Calculated properties

YbGa (Pm-3m) | DFT-r2SCAN | lattice parameter along the a axis: 3.550 Å | density ρ: 9.010 g/cm3 | average nearest-neighbor distance: 3.075 Å | shortest nearest-neighbor distance: 3.075 Å
Ba2SrMg (P4mm), (110) surface, 6.0 Å film | DFT (LDA) | electron work function: 1.1 eV
(110) Ag1 Au1 Mn1 surface (#107), film thickness 11.8 Å | HSEsol | electron work function: 4.5 eV
CaAgCu4 (F-43m), neutral Cu vacancy, 24-atom cell | DFT-PBEsol | DOS near E<sub>F</sub> (about ±0.4 eV): 0.382 states/eV per atom
(001) As1 Ca1 Li1 surface (#62), film thickness 11.8 Å | DFT-PBEsol | valence band maximum below the vacuum level: 2.7 eV
Ag2 K1 Rb3 Sb2 (#6), Ba at the K position (BaK), site fraction 1/4 | DFT-r2SCAN | calculated largest gap near E<sub>F</sub>: 1.392 eV | calculated electronic gap between occupied and empty levels: 0.000 eV
As2 Cd1 O2 Y2 Zn1 (#115) | r²SCAN+D3(BJ)-ATM | volume: 18 Å^3/atom
Cu1 Ir2 Zn5 (#139), neutral Cu antisite on the Zn site (CuZn) (next to 4 Ir and 8 Zn), 32-atom supercell, elemental reference states | vdW-DF-C09 (remark: doubtful: it includes the strain energy of another functional's geometry) | ΔE<sub>f</sub>: 0.1 eV